DFT results

We ran MACE-MPA-0 (machine-learned potential) on ordered Sr0.5Ca0.5TaNO2 (Pm) and found that its Debye temperature (elastic) is 445.1 K. When TaAg5Pt3 (Imm2) is calculated with PET-OMAD-S (machine-learned potential), the Debye temperature (elastic) is 248.2 K. We ran N12 on Ca2AgInSe4 (I-42m) and found that its Debye temperature (elastic) is 118.7 K. When MnCo3 (I4/mmm) is calculated with PBEsol (remark: doubtful), the Debye temperature (elastic) is 615.5 K. We ran r²SCAN on Nb3CoBi (P21/m) and found that its Debye temperature (elastic) is 307.9 K. We ran PET-OMAD-S (machine-learned potential) on Sc2CuAg3Al6 (P-6m2) and found that its Debye temperature (elastic) is 417.4 K. We ran PBEsol on ZrSi2 (P21/m) and found that its Debye temperature (elastic) is 586.6 K. As measured, ZrSi2 (Cmcm) has a Debye temperature of 678 K. We ran SevenNet-l3i5 (machine-learned potential) on Mn2V2Cr3Ru (Pmmm) and found that its Debye temperature (elastic) is 399.5 K. When CsAuS2 (P4/mbm) is calculated with PBEsol, the Debye temperature (elastic) is 161.7 K. When Nb5Cu (P2/m) is calculated with PBEsol, the Debye temperature (elastic) is 318.8 K. When Mg2HgSe3 (Cc) is calculated with PBEsol, the Debye temperature (elastic) is 191.0 K. When Y2SeSTe (Imm2) is calculated with PET-OMAD-S (machine-learned potential), the Debye temperature (elastic) is 242.5 K. When Y4BiTe3 (Cmmm) is calculated with HSE06, the Debye temperature (elastic) is 227.8 K. When YAu3 (Pmmn) is calculated with HSE06, the Debye temperature (elastic) is 184.1 K. When Sc3Pd2Al2Ga2 (Pm) is calculated with SevenNet-0 (machine-learned potential), the Debye temperature (elastic) is 243.8 K. We ran PBEsol on Rb2K2BeAs2 (R-3m) and found that its Debye temperature (elastic) is 155.5 K. When Zr2CoGa (P21/m) is calculated with PBEsol, the Debye temperature (elastic) is 317.6 K. When Bi4S5Se (C2/m) is calculated with PBEsol, the Debye temperature (elastic) is 174.9 K. When RuRhNi2 (I-4m2) is calculated with PBEsol, the Debye temperature (elastic) is 515.2 K. When Y2PtAl (P4/mmm) is calculated with PBEsol, the Debye temperature (elastic) is 269.8 K. When VMnFeGa (F-43m) is calculated with PBEsol, the Debye temperature (elastic) is 552.7 K. We ran MACE-MPA-0 (machine-learned potential) on BaSrIrBiO6 (P1) and found that its Debye temperature (elastic) is 283.5 K. When Ta2NbSbO10 (Pm) is calculated with PBEsol, the Debye temperature (elastic) is 267.1 K. When ordered Cs1.5K0.5AgSb0.5As0.5 (Pm) is calculated with HSE06, the Debye temperature (elastic) is 115.0 K. We ran PBEsol on ordered Rb0.5Li0.5HCl2 (I222) and found that its Debye temperature (elastic) is 202.1 K. We ran MACE-MPA-0 (machine-learned potential) on Fe2Rh4Pt3 (C2/m) (remark: not the ground state) and found that its Debye temperature (elastic) is 383.6 K. When NbNi4 (Imma) is calculated with PBEsol, the Debye temperature (elastic) is 424.4 K. When CaMgAgAu4 (I-4m2) is calculated with PET-OMAD-S (machine-learned potential), the Debye temperature (elastic) is 195.4 K. We ran PBEsol on Sc6S5 (C2/m) and found that its Debye temperature (elastic) is 482.4 K. We ran PBEsol on BaSrAu4 (Immm) and found that its Debye temperature (elastic) is 152.1 K. We ran PBEsol+D3(BJ) on Rb2GeClBr3 (Immm) and found that its Debye temperature (elastic) is 159.2 K. When Hf2RePt (Cmmm) is calculated with PBEsol, the Debye temperature (elastic) is 280.5 K.